First-principles data

We ran detailed balance with unit sticking on optB88-vdW//rev-vdW-DF2 on CH3C(CH2)CH3 adsorbed on Mo(111) (remark: the same calculation in rev-vdW-DF2 missed its lab check on binding energies) and found that its log10 of the desorption rate constant in s⁻¹ at 200 °C is 3.3, its log10 of the desorption rate constant in s⁻¹ at 300 °C is 5.7 and its log10 of the desorption rate constant in s⁻¹ at 400 °C is 7.4.